First-principles data

Q: What does GGA-PBEsol give for double perovskite Cs₂AgInF₆?
A: The electron effective mass is 0.42 m_0.

Q: What does GGA-PBEsol give for tetragonal InGa₂N₃ [I4̄m2] (-1% [001] uniaxial strain)?
A: The electron effective mass is 0.09 m_0.

Q: What does GGA-PBEsol give for trigonal Ti₂Si₃C₅ [P3m1] (+1.6% [11̄00] uniaxial strain)?
A: The electron effective mass is 0.81 m_0.

Task: estimate the GGA-PBE result for monoclinic TaNbO₅ [Cm].
Answer: electron effective mass 0.77 m_0

Task: estimate the GGA-PBE result for hexagonal Ge₃Hf₃N₈ [P6̄].
Answer: electron effective mass 0.32 m_0

Q: What does GGA-PBEsol give for tetragonal Sr₃Sn₂O₇ [I4/mmm]?
A: The electron effective mass is 0.32 m_0.

Task: estimate the GGA-PBEsol result for orthorhombic AlBN₂ [Pmc2₁].
Answer: electron effective mass 0.69 m_0

Q: What does PBE+D3(BJ) give for LiBiO2 [P4mm]?
A: The electron effective mass is 0.61 m_0.